Ba2SnPbTi4O12 (Amm2) was studied in SevenNet-l3i5 (machine-learned potential), where its isotropic shear modulus μ (Hill approximation) equals 36.57 GPa, its VRH Young's modulus equals 92.08 GPa, its ω_max(Γ) of the simulation cell equals 794.1 cm⁻¹, its alloy formation enthalpy from the I4mm parent compounds BaPbTi2O6 and BaSnTi2O6 equals -2.972 meV/atom, its Poisson's ratio ν_H in the Hill approximation equals 0.259 and its polycrystalline longitudinal elastic wave velocity v_l equals 4.511 km s⁻¹. Within PET-OMat-S (machine-learned potential), HgCd4SSe4 (R3m, no. 160) is found to have an isotropic shear modulus μ (Hill approximation) of 15.28 GPa, a VRH Young's modulus of 41.20 GPa, an elastic constant C11 of 70.33 GPa, an elastic constant C12 of 34.65 GPa, an elastic constant C13 of 30.30 GPa and an elastic constant C33 of 75.14 GPa. Zn3Cd2S3Te2 (R3m, no. 160) was studied in Stillinger-Weber (force field), where its isotropic shear modulus μ (Hill approximation) equals 33.13 GPa, its VRH Young's modulus equals 87.39 GPa, its elastic constant C11 equals 139.9 GPa, its elastic constant C12 equals 65.95 GPa, its elastic constant C13 equals 50.38 GPa and its elastic constant C33 equals 117.0 GPa. SnAu2Sc2Ge (P-4m2, no. 115) was studied in r²SCAN, where its isotropic shear modulus μ (Hill approximation) equals 48.67 GPa, its VRH Young's modulus equals 126.2 GPa, its alloy formation enthalpy from the F-43m parent compounds ScAuSn and ScAuGe equals 14.76 meV/atom, its Poisson's ratio ν_H in the Hill approximation equals 0.297, its polycrystalline longitudinal elastic wave velocity v_l equals 4.389 km s⁻¹ and its polycrystalline shear wave velocity equals 2.359 km s⁻¹. Within GFN1-xTB (tight binding), Ti6WTaC8 (P2/m, no. 10) is found to have an isotropic shear modulus μ (Hill approximation) of 158.6 GPa, a VRH Young's modulus of 400.1 GPa, an ω_max(Γ) of the simulation cell of 648.5 cm⁻¹, an alloy formation enthalpy from the R-3m parent compounds WTi3C4 and TaTi3C4 of -61.79 meV/atom, a Poisson's ratio ν_H in the Hill approximation of 0.262 and a polycrystalline longitudinal elastic wave velocity v_l of 7.733 km s⁻¹. Within PET-MAD-S 1.6 (machine-learned potential), AgCuAl3 (P3m1) is found to have an isotropic shear modulus μ (Hill approximation) of 35.33 GPa, a VRH Young's modulus of 94.55 GPa, an elastic constant C11 of 167.4 GPa, an elastic constant C12 of 77.15 GPa, an elastic constant C13 of 59.02 GPa and an elastic constant C33 of 153.3 GPa. Within GGA-PBE, Cu2InAlO4 (C2/m) is found to have an isotropic shear modulus μ (Hill approximation) of 52.56 GPa, a VRH Young's modulus of 140.0 GPa and a Poisson's ratio ν_H in the Hill approximation of 0.332. Within MEAM (force field), Ni2Co (C2/m, no. 12) is found to have an isotropic shear modulus μ (Hill approximation) of 92.46 GPa, a VRH Young's modulus of 241.5 GPa, a Poisson's ratio ν_H in the Hill approximation of 0.306, a polycrystalline longitudinal elastic wave velocity v_l of 6.102 km s⁻¹, a polycrystalline shear wave velocity of 3.226 km s⁻¹ and a θ_D from elastic constants of 483.0 K.